SnGeO3 in C2/m, monoclinic
functional: rev-vdW-DF2
electron band mass: 0.42 m_0

MgCd2ZnS4 in P3m1, trigonal, uniaxial strain ε = -1% along [1-100]
functional: PBEsol
electron band mass: 0.17 m_0

Mo4S3Se4Te in Cm, monoclinic, uniaxial strain ε = -1.6% along [010]
functional: GFN1-xTB (tight binding)
electron band mass: 0.82 m_0

ZnSnO2 in P4mm, tetragonal
functional: PBE+D3(BJ)
remark: doubtful
electron band mass: 0.32 m_0

HfZr2TiO8 in C222, orthorhombic, (001) in-plane biaxial strain of -3%
functional: LDA
electron band mass: 0.71 m_0

Cs6CuAgO2 in P-6m2, -1% biaxial strain in the (0001) plane
functional: r2SCAN
electron band mass: 0.63 m_0

In4Ga4SSe7 in P3m1, +1.5% biaxial strain in the (0001) plane, other dimensions held
functional: PBEsol+D3
remark: doubtful: the gap is so narrow that the bands may be inverted
electron band mass: 0.09 m_0

InGaAlN3 in Cm, monoclinic
functional: PBEsol
electron band mass: 0.15 m_0

ordered W0.75Mo0.25O3 in I4mm, tetragonal, under uniaxial strain of +1.6% in the [001] direction, other dimensions fixed
functional: r2SCAN
electron band mass: 0.27 m_0

AlInGa2O6 in R3, rhombohedral
functional: LDA (VWN)
electron band mass: 0.25 m_0

alpha-quartz silicon dioxide, (0001) in-plane biaxial strain of +1.5%
functional: PBE
electron band mass: 0.50 m_0
measured: SiO2 (amorphous): electron mass = 0.5 m_e (film, tunnelling effective mass, thermally grown thin oxide, Fowler-Nordheim tunnelling)

ScGe2SbS5, two-dimensional (2D) nanosheet
functional: RPBE
electron band mass: 1.24 m_0